Calculated properties

HfTi3O8 (space group No. 21), -2% (001) biaxial strain by GGA-PBEsol (remark: doubtful) -> hole effective mass (harmonic mean over directions) 2.264 m₀
SnGeSe4 (space group I-4) by GGA-PBE -> hole effective mass (harmonic mean over directions) 0.497 m₀
KAgCl2 (space group P-3m1) by GGA-PBEsol -> hole effective mass (harmonic mean over directions) 1.364 m₀, G_Hill 6.36 GPa, aggregate Young's modulus Y (VRH) 17.95 GPa, C11 45.04 GPa, C12 28.11 GPa
Sn2Ge2SSe3 (space group No. 6), -1.5% (001) biaxial strain by r²SCAN+rVV10 -> hole effective mass (harmonic mean over directions) 0.381 m₀, strain energy 3.112 meV per atom, mean in-plane stress (negative in compression) -1.386 GPa
Na2MgSe2 (space group No. 72), uniaxial strain ε = +1.2% along [001] by GGA-PBEsol (remark: doubtful) -> hole effective mass (harmonic mean over directions) 0.563 m₀
Mg3PAs (space group No. 25) by GGA-PBEsol (remark: doubtful) -> hole effective mass (harmonic mean over directions) 0.331 m₀
Ba4CaO5 (space group I4/mmm) by GGA-PBE -> hole effective mass (harmonic mean over directions) 1.097 m₀
Pb2BrI3 (space group No. 156) by PBE+D3(BJ) -> hole effective mass (harmonic mean over directions) 1.093 m₀, G_Hill 6.49 GPa, aggregate Young's modulus Y (VRH) 16.87 GPa, C11 25.27 GPa, C12 10.89 GPa
SnSi5Ge6 (space group No. 25) by GLLB-SC -> hole effective mass (harmonic mean over directions) 0.161 m₀
half-Heusler ScNiSb by r²SCAN -> hole effective mass (harmonic mean over directions) 0.310 m₀
half-Heusler ZrCoBi, +3% (110) biaxial strain by r²SCAN -> hole effective mass (harmonic mean over directions) 0.358 m₀, strain energy 23.48 meV per atom, mean in-plane stress (negative in compression) 6.087 GPa
BeZnS2 (space group No. 156) by GLLB-SC -> hole effective mass (harmonic mean over directions) 0.607 m₀